First-principles data

When Cr₃Ir (Pm3̄n, cubic) is calculated with optB88-vdW, the calculated energy gap is 0.00 eV. Experimentally, it has a band gap of 0 eV (a metal, no gap).
When HfSn4S6Se4 (P3m1) is calculated with PET-OMat-S+D3(BJ) (machine-learned potential), the elastic constant C44 is 11.09 GPa and the Poisson's ratio (Hill) is 0.252.
When SrCuBiS₃ (Cmcm, orthorhombic) is calculated with HSE06, the calculated energy gap is 2.32 eV.
We ran PBEsol on ScCu₂GaO₄ (P3̄m1, trigonal) and found that its softest optical mode frequency at q = 0 (negative if unstable) is 42.94 cm^-1, its average ε∞ is 6.064, its directionally averaged lattice thermal conductivity κL at 300 K is 14.23 W/(m·K), its in-plane (⊥ c) lattice thermal conductivity at 300 K is 11.25 W/(m·K), its κL,c(300 K) is 20.21 W/(m·K) and its directionally averaged lattice thermal conductivity at 300 K without isotope scattering is 14.44 W/(m·K).
We ran PBEsol on LaTi2Si4 (I4/mmm) (on the lattice of LaTi2Ga4) and found that its calculated energy gap is 0.00 eV.
We ran SevenNet-l3i5 (machine-learned potential) on CrMo2Ir6Zn3 (Cmmm) (remark: without LO-TO splitting) and found that its top zone-centre optical mode is 298 cm^-1.
We ran TM on NbNiCo₄ (F4̄3m, cubic) (at the lattice parameters of NbRhCo₄) and found that its DOS near EF (about ±0.2 eV) is 1.443 states/eV per atom, its spin polarisation of the electronic states near the Fermi level is -67.91 % and its largest atomic spin magnetic moment is 1.419 Bohr magnetons.
We ran PBEsol+SOC on LaAu₂Cd₂ (I4/mmm, tetragonal) (at the lattice parameters of LaAu₂Ag₂) and found that its DOS near EF (about ±0.2 eV) is 0.439 states/eV per atom.
When In₃GaP₃As (Amm2, orthorhombic) is calculated with PBEsol, the softest optical mode frequency at q = 0 (negative if unstable) is 50.71 cm^-1, the directionally averaged lattice thermal conductivity κL at 300 K is 27.54 W/(m·K) and the directionally averaged lattice thermal conductivity at 300 K without isotope scattering is 27.71 W/(m·K).
We ran LDA on ordered Zr₂Si₀.₅Ge₀.₅ (I422, tetragonal) and found that its DOS near EF (about ±0.4 eV) is 0.564 states/eV per atom and its energy relative to the composition-weighted average of Zr₂Si and Zr₂Ge in their I4/mcm forms is 3.007 meV atom⁻¹.
When LaRh2B2N (I4/mmm) is calculated with LDA (remark: doubtful: it includes the strain energy of another functional's geometry), the E_form is -1.09 eV atom⁻¹.
When CsAuS3 (C2/c) is calculated with HSE06, the average Cs-site bond length (5 nearest neighbors) is 3.656 Å.
When ScCo₄Au (F4̄3m, cubic) is calculated with PBEsol+DMFT, the largest local d moment surviving at long times in the paramagnet is 0.814 Bohr magnetons, the largest equal-time local magnetic moment of any d shell is 1.588 Bohr magnetons and the quasiparticle mass renormalization is 2.446.
We ran PET-OMAD-S (machine-learned potential) on CaAl₂Si₂ (P6₃/mmc, hexagonal) and found that its softest optical mode frequency at q = 0 (negative if unstable) is 73.98 cm^-1.
We ran r2SCAN+D4 on Sr₃CdIn₂ (P4/mmm, tetragonal) and found that its average volume per atom is 33.0 A^3/atom.
We ran HSE06 on MgHgSn₂P₄ (I4̄, tetragonal) ([001] axis strained by +1.6%, remaining dimensions unchanged) and found that its softest optical mode frequency at q = 0 (negative if unstable) is 55.33 cm^-1.
When Rb₃NbSeTe₃ (R3m, rhombohedral) is calculated with r²SCAN, the low-frequency dielectric constant is 8.4.
When BeCdSnSiP₄ (I4̄, tetragonal) is calculated with r²SCAN, the average volume per atom is 20.7 A^3/atom.
We ran PBEsol on MgRuNi₂C (P4/mmm, tetragonal) (remark: without LO-TO splitting) and found that its top zone-centre optical mode is 570 cm^-1.
When AgInTe₂O₈ (C2/m, monoclinic) is calculated with r²SCAN, the unit-cell parameter a is 8.810 Å, the length of lattice vector b is 5.926 Å, the c lattice constant is 7.352 Å, the calculated density is 5.243 g/cm3, the average distance from each atom to its closest neighbor is 1.884 Å and the β (conventional cell) is 91.11 degrees.
When Cd₄S₃O (Cm, monoclinic) is calculated with PBEsol (remark: doubtful: the gap is so narrow that the bands may be inverted), the conduction-band effective mass is 0.05 m_0.
We ran r²SCAN on Sc₃Ir₂In (P4/mmm, tetragonal) (remark: doubtful) and found that its conduction-electron mean free path at 300 K is 13.97 nm.
We ran LDA on W3RhAl4 (Cmmm) and found that its E_form is -0.16 eV atom⁻¹.
We ran PBEsol+SOC on BaCoPtP₂ (I4̄m2, tetragonal) (at the lattice parameters of BaCoNiP₂) and found that its net spin moment is 0.15 Bohr magnetons per atom.